Simulation summary

NbMo2TaS8 in P-6m2, at 1 GPa | r2SCAN+D3(BJ) | unit-cell parameter a 3.240 Å | c 24.12 Å | calculated density 5.471 g/cm3 | mean NN distance 2.430 Å | minimum first-shell distance around S 2.414 Å | distance from S to its farthest first-shell neighbor 2.447 Å
AuSiAs in F-43m, No. 216 | WC | DOS near E_F (about ±0.2 eV) 0.302 states/eV per atom
NbTaS4 in P2/m, at 1 GPa | r2SCAN+rVV10 | theoretical E_g 0.00 eV
MoN in P63/mmc, No. 194 | r²SCAN | calculated density 9.104 g/cm3 | mean NN distance 2.159 Å | unit-cell parameter a 2.849 Å | c 11.41 Å | smallest separation between any molybdenum atom and another atom 2.140 Å [experiment: MoN (hexagonal): density = 9.18 g/cm³ (theoretical (full) density)]
Al3InP4 in P-43m, +1% biaxial strain in the (001) plane, other dimensions held | PBEsol | mean NN distance 2.411 Å | minimum first-shell distance around Al 2.394 Å | distance from Al to its farthest first-shell neighbor 2.394 Å
PtPdGe2 in Pmn21, at 5 GPa | PBE | V/N 16.1 Å³/atom
ReMoTe4, two-dimensional crystal | PBE | mean NN distance 2.707 Å | z_max − z_min of the atomic positions 4.039 Å | unit-cell parameter a 3.415 Å | cell length b 6.276 Å | average distance from the Te site to its 3 nearest neighbors 2.751 Å
Zn2Hg3Cd3Se8 in Cmm2, No. 35, ε_biax = +1.6% in the (001) plane | r²SCAN | energy difference ΔE with respect to the unstrained lattice 2.034 meV per atom | mean in-plane stress σ_∥ (positive = tensile) 0.735 GPa
In3Sc2BN6 in Cm, No. 8 | LDA | theoretical lowest direct bandgap 1.001 eV
AgMg2Li in Fm-3m, No. 225, uniaxial [111] strain of +0.75% | PW91 | V/N 18.7 Å³/atom
Zn3S2Se in P3m1, No. 156, +4.5% biaxial strain parallel to (0001), zero out-of-plane strain | GLLB-SC | theoretical lowest direct bandgap 2.301 eV
Sn2HfS4Se2, two-dimensional crystal, in-plane ε_xx = ε_yy = -1.2% | PET-MAD-S 1.6 (machine-learned potential) | energy difference ΔE with respect to the unstrained lattice 3.216 meV per atom | average in-plane stress (tensile positive) -1.095 N/m
PdPtFeMn in Cmmm, No. 65 | PBEsol | DOS near E_F (about ±0.2 eV) 0.979 states/eV per atom | spin polarization near the Fermi level -42.46 % | largest on-site spin moment 3.495 μ_B
wurtzite AlP in P63mc | LDA | conduction-band effective mass 0.31 m_0
wurtzite GaAs in P63mc, +3% biaxial strain in the (0001) plane, other dimensions held | HSE06 | theoretical lowest direct bandgap 0.596 eV [experiment: unstrained GaAs (F-43m): band gap = 1.4 eV (300 K)]
ZrHfCN in P3m1, No. 156, using the HfMoCN cell parameters | LDA | DOS near E_F (about ±0.2 eV) 0.435 states/eV per atom | average band velocity magnitude at E_F 4.137 10⁵ m/s
TiTaC2 in P4/mmm, No. 123 | LDA+SOC | DOS near E_F (about ±0.2 eV) 0.304 states/eV per atom | average band velocity magnitude at E_F 6.758 10⁵ m/s
CoFe in R-3m | r²SCAN | DOS near E_F (about ±0.2 eV) 0.747 states/eV per atom | average band velocity magnitude at E_F 3.631 10⁵ m/s | spin polarization near the Fermi level -66.89 % | largest on-site spin moment 2.753 μ_B [experiment: CoFe (ordered CsCl type, Pm-3m): ordered moment = 3.05 μB (for Fe, approximate)]
MnCrTe2 in P-3m1, No. 164 | PBEsol | DOS near E_F (about ±0.2 eV) 0.627 states/eV per atom | average band velocity magnitude at E_F 3.180 10⁵ m/s | spin polarization near the Fermi level -3.43 % | largest on-site spin moment 3.462 μ_B
ordered Hf0.5Zr0.5Cl4 in P2, No. 3, ε_biax = +1.5% in the (001) plane | PBE+D3(BJ) (remark: doubtful) | orientationally averaged effective hole mass (harmonic average) 2.160 m_0
CdTi2N2 in P4mm, No. 99, at 10 gigapascals | PBEsol | unit-cell parameter a 3.837 Å | c 4.922 Å | calculated density 5.412 g/cm3 | mean NN distance 1.998 Å | mean radius of the first coordination shell around the cadmium site 2.131 Å
Mn3NiTe4 in C2/m, No. 12 | PBE | V/N 21.7 Å³/atom
Hf3PtSi4 in Pm | PBEsol | formation energy -0.68 eV/atom
Ni3Co3Fe2 in Pmmm, No. 47 | PET-OMat-S (machine-learned potential) | formation energy -0.05 eV/atom
cubic perovskite NbSrO3, ε_biax = +1.2% in the (001) plane | PBE | mean in-plane stress σ_∥ (positive = tensile) 4.012 GPa
Ga4NPSb2 in R3m | PBE | formation energy 0.01 eV/atom
ordered InP0.5Sb0.5 in R3m, No. 160 | PBE | calculated density 5.071 g/cm3 | mean NN distance 2.659 Å | unit-cell parameter a 4.449 Å | c 21.91 Å | average distance from the Sb site to its 4 nearest neighbors 2.813 Å
B2 ScRu in Pm-3m | RPBE | bulk modulus B 132 GPa
Ti5HfN6 in P2/m, No. 10, ε_biax = -3.6% in the (001) plane | MS2 | DOS near E_F (about ±0.4 eV) 0.364 states/eV per atom | energy difference ΔE with respect to the unstrained lattice 47.56 meV per atom | mean in-plane stress σ_∥ (positive = tensile) -21.85 GPa
LaCs3Br6 in Fm-3m, No. 225 | PBEsol | formation energy -1.96 eV/atom
NiAu2Fe in P4/mmm, No. 123 | EAM (force field) (remark: not the ground state; without LO-TO splitting) | highest-frequency Γ mode without LO–TO splitting 204 cm-1
TaNbN in Cm, +3% biaxial strain in the (001) plane | PBEsol | V/N 13.6 Å³/atom